Simulation summary

Formula	Space group	Theory	Magnetization M [μB/atom]
monoclinic VZr₂Te₆	C2/m	v2-sregTM	0.18